Calculated properties

Calculations on Hg2CdMg3Se2Te4 in P1, no. 1 with DFT (LDA) (remark: doubtful: it includes the strain energy of another functional's geometry) yield an energy of mixing from Cd2HgSeTe2 and Mg2HgSeTe2 in the Cm structure of -4.020 meV/atom.